At the hybrid DFT (HSE06) level, a neutral Sc-on-Ba antisite (site 1 of 2) in Ba3Sc2TaO9 (space group P-3m1) (30-atom cell) shows a density of states within about 0.4 eV of the Fermi level of 0.337 states/eV per atom.